[r2SCAN+rVV10] Pd-Au-Bi compound PdAuBi (P63/mmc, no. 194): theoretical density = 14.32 g/cc, ΔE vs. competing phases = 140 meV/atom, cohesive energy per atom = 3.67 eV per atom, total DOS at the Fermi energy = 0.35 per eV per atom
[DFT (r2SCAN)] Ta2Co3Al (P63/mmc), (11-20) surface: WF = 4.35 eV
[DFT (r2SCAN)] Re-Os-Ir compound ReOs2Ir (Cmcm, no. 63): volume per atom = 14.2 Å^3/atom
[DFT (r2SCAN)] Mg6AlO8 (Fm-3m): elongation of the Wulff shape = 1, flatness of the equilibrium crystal shape = 1, average surface energy of the equilibrium crystal shape = 1.05 J/m^2, formation energy of a 5 nm nanoparticle = -2.734 eV per atom